crystal & space group & functional & remark & enthalpy of formation [eV/atom] \\
\hline
Hf4Zn2Sn5 & P2/m & r²SCAN-L & doubtful: it includes the strain energy of another functional's geometry & -0.1 \\